Calculated properties

HfZr5P6 [C2/m], Ta substituting for Zr (site 3 of 3), 1 in 15 by AM05 (remark: doubtful: it includes the strain energy of another functional's geometry) → ΔE_sub 1.9 eV
Ti4NbC4 [I4/m], nitrogen substituting for carbon (N_C), 1 in 16 by PBEsol → ΔE_sub -2.2 eV
(001)-oriented Sc5Co2 surface [C2/c], 12.6 Å film by r2SCAN+rVV10 → E_vac − E_F 3.4 eV
MgPtPdAu [Pmmm] by r²SCAN → D(E) averaged from about 0.4 eV below to about 0.4 eV above E_F 0.537 states/eV per atom
WAl [Fd-3m] by r2SCAN+rVV10 → D(E) averaged from about 0.2 eV below to about 0.2 eV above E_F 0.189 states/eV per atom, mean carrier speed at the Fermi energy 4.492 10⁵ m/s
Mg6STe5 [C2/m] by r²SCAN (remark: doubtful) → effective mass of electrons 0.25 m_e
Ta2AgF12 [P-1] by r2SCAN+D3(BJ) → D(E) averaged from about 0.4 eV below to about 0.4 eV above E_F 0.202 states/eV per atom
Ba2Pt3ZnSi4 [P-4m2], neutral silicon self-interstitial (Si_i), 30-atom cell, from the pure elements by r2SCAN+D3(BJ)-ATM (remark: doubtful) → E_f 1.3 eV